Relaxed structures from a DFT study of a free-standing (101) film of 8 cation layers cut from non-polar orthorhombic (Pbcn) ZrO2; indexed on a 5.0 × 5.6 × 5.2 Å cell, with 3 H2O taken up on each face per 41 Å² cell

They can include metastable forms, forms that only their symmetry keeps from distorting, and reference structures, such as a clean host or a free molecule. Many lattices were held, and may come from another functional. Learned potentials proposed many of the starting structures, and made any amorphous part.

A film (12 H, 38 O and 16 Zr atoms), relaxed in r2SCAN+rVV10:
66
Lattice="5.615 0 0 0 7.2216 0 0 0 31.8" pbc="T T F"
H 1.249 5.17 7.015
H 1.868 2.729 7.628
H 5.151 2.722 7.681
O 1.155 4.549 7.739
H 3.936 1.77 7.933
O 4.93 1.803 7.903
O 2.187 1.933 8.097
H 3.114 6.741 8.479
H 2.993 3.195 9.086
O 2.602 6.747 9.295
O 5.494 6.667 9.532
Zr 0.905 1.229 9.605
Zr 1.132 5.044 9.747
O 3.126 3.871 9.785
O 0.379 3.224 9.993
O 4.945 1.293 11.143
O 2.197 1.247 11.179
Zr 3.827 6.811 11.156
Zr 4.325 3.21 11.378
O 2.132 5.522 11.529
O 5.036 5.162 11.605
O 0.312 3.088 12.956
O 3.095 3.154 13.004
O 3.401 0.074 13.183
Zr 1.618 1.467 13.168
Zr 1.072 5.014 13.212
O 0.556 7.016 13.501
O 5.048 5.012 14.651
O 2.279 4.903 14.833
Zr 3.931 3.327 14.916
Zr 4.451 6.99 14.9
O 2.313 1.803 15.09
O 5.113 1.697 15.24
O 0.508 6.853 16.446
O 3.301 6.759 16.602
Zr 1.151 1.565 16.783
Zr 1.696 5.233 16.769
O 3.347 3.671 16.86
O 0.552 3.554 17
O 5.054 1.531 18.175
O 2.224 1.278 18.508
Zr 4.557 3.52 18.486
Zr 3.972 7.096 18.545
O 2.488 5.444 18.7
O 5.272 5.472 18.757
O 0.657 3.369 19.897
O 3.489 3.094 20.211
Zr 1.223 5.311 20.273
O 3.465 0.134 20.527
Zr 1.805 1.764 20.512
O 0.683 0.051 20.587
O 5.156 5.292 21.69
O 2.287 4.596 21.96
Zr 4.817 0.152 22.11
O 0.056 2.022 22.087
Zr 4.314 3.553 22.059
O 2.962 1.754 22.455
H 1.878 4.922 22.772
H 2.334 1.664 23.185
O 0.812 6.947 23.541
H 2.488 6.758 23.676
O 3.486 6.623 23.752
H 3.663 5.666 24.001
O 4.12 4.08 24.056
H 0.492 6.431 24.289
H 3.803 3.544 24.785

A film (12 H, 38 O and 16 Zr atoms), relaxed in r2SCAN+rVV10:
66
Lattice="5.615 0 0 0 7.2216 0 0 0 31.9" pbc="T T F"
H 1.805 4.993 7.024
H 5.155 2.172 7.558
H 1.983 2.865 7.807
O 1.51 4.449 7.756
H 3.158 1.775 8.133
O 2.161 1.909 8.059
O 4.844 1.587 8.258
H 3.288 6.855 8.619
H 3.746 3.626 9.046
O 2.665 6.776 9.354
Zr 0.819 1.157 9.695
O 5.57 6.511 9.714
Zr 1.31 4.978 9.754
O 3.339 3.94 9.863
O 0.47 3.236 10.116
O 4.965 1.25 11.232
O 2.184 1.191 11.275
Zr 3.827 6.767 11.294
Zr 4.41 3.207 11.544
O 2.133 5.449 11.6
O 4.97 5.161 11.908
O 0.371 3.063 13.044
O 3.156 3.081 13.12
O 3.402 0.034 13.301
Zr 1.662 1.44 13.258
Zr 1.062 5.022 13.321
O 0.571 7.01 13.642
O 5.072 4.98 14.81
O 2.279 4.868 14.943
Zr 4.465 6.965 15.028
Zr 3.918 3.307 15.064
O 2.302 1.79 15.212
O 5.096 1.68 15.372
O 0.486 6.837 16.589
O 3.287 6.736 16.707
Zr 1.148 1.553 16.91
Zr 1.676 5.207 16.88
O 3.323 3.647 16.995
O 0.541 3.534 17.145
O 5.049 1.515 18.314
O 2.215 1.259 18.626
Zr 4.535 3.504 18.625
Zr 3.968 7.072 18.636
O 2.466 5.427 18.805
O 5.248 5.449 18.903
O 0.605 3.356 20.093
O 3.461 3.073 20.326
Zr 1.243 5.296 20.419
O 3.447 0.095 20.632
Zr 1.768 1.739 20.644
O 0.694 0.012 20.712
O 5.223 5.28 21.872
O 2.37 4.626 22.079
Zr 4.724 0.094 22.199
O 0.047 1.936 22.236
Zr 4.362 3.513 22.167
O 2.937 1.753 22.53
H 2.061 4.955 22.931
H 2.374 1.716 23.312
O 1.025 6.928 23.801
H 2.03 6.859 23.842
O 3.689 6.691 23.874
O 4.18 3.917 24.162
H 3.867 5.776 24.173
H 0.684 6.533 24.61
H 3.931 3.33 24.876
